Computed values

Formula	Space group	Case	Method	Remark	Result
RhNi₂Cu₂Al₅	P4mm, tetragonal	-1% (001) biaxial strain	DFT-PBEsol	doubtful	strain energy per atom 1.291 meV per atom
ordered SnSe₀.₂₅S₀.₇₅	Pm, monoclinic	-3.6% (010) biaxial strain	N12	-	strain energy per atom 11.35 meV per atom; mean biaxial stress (tension positive) -2.096 GPa
La₂FeRhGe₄	Amm2, orthorhombic	+1.5% (010) biaxial strain	DFT-PBEsol	-	strain energy per atom 4.587 meV per atom; mean biaxial stress (tension positive) 2.608 GPa
cupric chromate	Cmcm, orthorhombic	-0.8% uniaxial deformation along [100]	PET-OMat-S (machine-learned potential)	-	strain energy per atom 0.314 meV per atom; σ_uniaxial (tensile > 0) -1.020 GPa
Sc₄Fe	I4/m, tetragonal	+3% [001] uniaxial strain, lateral dimensions fixed	PET-OMat-S (machine-learned potential)	-	strain energy per atom 6.808 meV per atom; σ_uniaxial (tensile > 0) 3.424 GPa
ZrVN₂	P3m1, trigonal	+2% (0001) biaxial strain	DFT-r2SCAN	doubtful	strain energy per atom 11.07 meV per atom
Ni₅GeSi	P4/mmm, tetragonal	+2% (110) biaxial strain, out-of-plane dimension fixed	PET-OMat-S (machine-learned potential)	-	strain energy per atom 11.79 meV per atom; mean biaxial stress (tension positive) 7.598 GPa
Ba₂SrI₆	P6̄2m, hexagonal	-0.8% uniaxial deformation along [112̄0]	PET-OMat-S (machine-learned potential)	-	strain energy per atom 0.163 meV per atom; σ_uniaxial (tensile > 0) -0.160 GPa
β-stannous sulfide	Cmcm, orthorhombic	+3% (001) biaxial strain	PET-OMAD-S (machine-learned potential)	-	strain energy per atom 7.750 meV per atom; mean biaxial stress (tension positive) 1.719 GPa
Ni3Sn-type Ti₃In	-	+1% (0001) biaxial strain, out-of-plane dimension fixed	PET-OMat-S (machine-learned potential)	-	strain energy per atom 2.682 meV per atom; mean biaxial stress (tension positive) 2.300 GPa
Cd5Zn2Se7	R3m	+0.5% biaxial strain in the (0001) plane	SevenNet-0 (machine-learned potential)	-	strain energy per atom 0.337 meV per atom; mean biaxial stress (tension positive) 0.382 GPa
UPt₂Sn	P6₃/mmc, hexagonal	+2.4% (0001) biaxial strain, out-of-plane dimension fixed	BEEF-vdW	doubtful	strain energy per atom 17.51 meV per atom; mean biaxial stress (tension positive) 4.867 GPa
PtNi₆Au	P4/mmm, tetragonal	-1.5% (001) biaxial strain	SevenNet-0 (machine-learned potential)	-	strain energy per atom 2.510 meV per atom; mean biaxial stress (tension positive) -2.239 GPa
willemite-II Si3N4	I-43d	+1.5% biaxial strain in the (001) plane, other dimensions held	DFT-PBEsol	-	strain energy per atom 7.397 meV per atom; mean biaxial stress (tension positive) 8.261 GPa
ordered SnS₀.₂Te₀.₈	R3̄m, rhombohedral	-1% (101̄0) biaxial strain	SevenNet-0 (machine-learned potential)	-	strain energy per atom 0.903 meV per atom; mean biaxial stress (tension positive) -0.477 GPa
CaCdPH	P63mc	+2% biaxial strain in the (0001) plane	PET-OMat-S (machine-learned potential)	-	strain energy per atom 4.784 meV per atom; mean biaxial stress (tension positive) 1.940 GPa
MnCo	Pm3̄m, cubic	+4.5% uniaxial deformation along [001]	MACE-MPA-0 (machine-learned potential)	-	strain energy per atom 11.13 meV per atom; σ_uniaxial (tensile > 0) 6.146 GPa
ordered In₀.₈Ga₀.₂N	I4̄, tetragonal	+2.4% (001) biaxial strain, out-of-plane dimension fixed	GFN1-xTB (tight binding)	-	strain energy per atom 9.924 meV per atom; mean biaxial stress (tension positive) 3.873 GPa
InGa₂B₂Bi₅	R3m, rhombohedral	+3.6% (0001) biaxial strain	DFT-PBEsol	doubtful	strain energy per atom 18.58 meV per atom
Mn₃Sn₂	Pnma, orthorhombic	-0.75% (001) biaxial strain	HSE12	doubtful	strain energy per atom 1.072 meV per atom; mean biaxial stress (tension positive) -0.994 GPa
D03-ordered triiron aluminide	-	-2.4% uniaxial deformation along [111]	PET-OMat-S (machine-learned potential)	-	strain energy per atom 6.524 meV per atom; σ_uniaxial (tensile > 0) -7.679 GPa
Sn3S	Pmm2	+2% biaxial strain in the (001) plane	DFT-PBEsol	-	strain energy per atom 6.140 meV per atom; mean biaxial stress (tension positive) 1.879 GPa
delafossite copper aluminum dioxide	R3̄m, rhombohedral	+2% [0001] uniaxial strain, lateral dimensions fixed	DFT-PBEsol	-	strain energy per atom 6.382 meV per atom; σ_uniaxial (tensile > 0) 10.81 GPa
rutile tin(IV) oxide	-	+3% (100) biaxial strain, out-of-plane dimension fixed	DFT-PBEsol	doubtful: two programs disagree under PBEsol	strain energy per atom 29.21 meV per atom
Au₈In	I4/mmm, tetragonal	-1.5% uniaxial deformation along [110]	DFT-r2SCAN	-	strain energy per atom 0.300 meV per atom; σ_uniaxial (tensile > 0) -0.355 GPa
CoTi₃Cu₄	P4mm, tetragonal	+1.8% shear, axes [110] and [001]	SevenNet-l3i5 (machine-learned potential)	-	strain energy per atom 0.809 meV per atom; σ_shear 1.085 GPa
Ba2UZnO6	Fm-3m	+4.5% biaxial strain in the (001) plane, other dimensions held	r2SCAN+rVV10	-	strain energy per atom 42.77 meV per atom; mean biaxial stress (tension positive) 8.810 GPa
B19 MoPt	-	+3% (001) biaxial strain, out-of-plane dimension fixed	MEAM (force field)	-	strain energy per atom 46.33 meV per atom; mean biaxial stress (tension positive) 15.34 GPa
ZrTeS₂	Pm, monoclinic	+1% (001) biaxial strain	r2SCAN+D3(BJ)	-	strain energy per atom 1.413 meV per atom; mean biaxial stress (tension positive) 0.982 GPa
thallous telluride	P3̄m1, trigonal	+4.5% (0001) biaxial strain	MACE-MPA-0 (machine-learned potential)	-	strain energy per atom 8.599 meV per atom; mean biaxial stress (tension positive) 0.822 GPa
A15 Zr3Au	Pm-3n	+3% biaxial strain in the (111) plane, other dimensions held	PET-OMat-S (machine-learned potential)	-	strain energy per atom 29.73 meV per atom; mean biaxial stress (tension positive) 7.158 GPa
RbAuF₆	R3̄, rhombohedral	+0.5% (0001) biaxial strain	DFT-r2SCAN	-	strain energy per atom -0.153 meV per atom; mean biaxial stress (tension positive) 0.245 GPa